Calculations on a C atom (in C10H9Co2O4; bonded to 3 H and C; one of 3 alike) of reacted dicobalt hexacarbonyl tert-butylacetylene (split into C10H9Co2O4 (on Ir), 2 × CO (on Ir) and H (on Ir)) on pristine Ir(111) (areal coverage of 0.63 per square nanometer) with r2SCAN ΔSCF on r2SCAN+rVV10 geometries (remark: not checked against measurements; other products may be lower) yield an initial-state part of the C 1s shift (relative to C bonded to 3 H and C in gaseous CCTBA, after adding the adsorbate-free surface's work function) of 0.23 eV.
With r2SCAN ΔSCF on r2SCAN+rVV10 geometries, we obtain for a C atom (bonded to 2 H, and to Cl and Si of the surface) of intact adsorbed CH2 on Si(100)-(2×1):Cl with Cl–Si–Si–Cl dimers (areal coverage of 0.85 per square nanometer) (remark: not checked against measurements; at best metastable, as a reacted form is lower) an initial-state term of ΔEB(C 1s) relative to C attached to 4 H in CH4 gas of 3.48 eV.
With PBEsol ΔSCF on HSE06 geometries, we obtain for a C atom (bonded to 3 Si at 1.78 to 1.81 Å; 2.0 Å from the defect's centre; 5.4 Å into the 4H-SiC from the interface) at a Si vacancy (charge -2; spin moment 2 μB; 3.8 Å into the 4H-SiC from the interface) in a stack of 4H-SiC(11-20)/SiO2 interface structure (remark: atoms' shifts narrowly missed their lab check; one small model of the interface) an initial-state component of the C 1s CLS vs. the same atom in the defect-free cell of -1.59 eV and a core-hole screening contribution to the C 1s shift with respect to the same atom in the absence of the defect of -0.73 eV.
Calculations on a C atom (in C6H15HfO3; bonded to 3 H and C; one of 3 alike) of the adsorbed product of the step O-H* + Hf(OEt)4 → O-Hf(OEt)3* + EtOH on α-cristobalite SiO2(101) with 4.9 single silanols per nm² (coverage 0.61 per nm²) with r2SCAN ΔSCF on r2SCAN+rVV10 geometries (remark: not checked against measurements; the product may have lower forms) yield an initial-state part of the C 1s shift (relative to C bonded to 3 H and C in gaseous Hf(OEt)4) of 0.29 eV.
Calculations on a C atom (in C5HF6O2; bonded to 3 F and C; one of 2 alike) of reacted hexafluoroacetylacetone (enol) (split into C5HF6O2 (on Hf) and H (on O)) on aminated monoclinic HfO2(001), with 3.8 bridging NH2 and 3.8 bridging OH per nm² (coverage 0.95 per nm²) with r2SCAN ΔSCF on r2SCAN+rVV10 geometries (remark: not checked against measurements; the surface is metastable, as it has a lower form; other products may be lower) yield an initial-state part of the C 1s shift (relative to C bonded to 3 F and C in gaseous Hhfac, a mean over 2 such atoms) of -1.17 eV.